Calculated properties

Q: What does LDA give for Ag5 Al4 (space group Immm, No. 71)?
A: The density of electronic states g(E) within roughly 0.2 eV on either side of the Fermi level is 0.370 states/eV per atom.

Task: estimate the GGA-PBEsol result for Hg1 Mg2 S2 Se1 (space group P3m1, No. 156).
Answer: enthalpy of formation -1.0 eV/atom